First-principles data

With PBEsol ΔSCF on r²SCAN+rVV10 geometries, we obtain for a C atom (in C8H18HfO2; bonded to O and 3 C; one of 2 alike) of the adsorbed product of the step O-H* + O-Hf(OtBu)3* → (O)2Hf(OtBu)2* + tBuOH (earlier: Hf(OtBu)4 binds at O-H and loses OtBu as tBuOH) on monoclinic HfO2(-111) hydroxylated to 2.3 bridged and 2.3 terminal OH groups/nm² (coverage 0.76 × 10¹⁴ cm⁻²) (remark: its lab check passed, but had no case like this; the product may have lower forms) a C 1s BE (vs. E_vac of the adsorbate-free surface, one-point calibration to experiment) of 291.38 eV.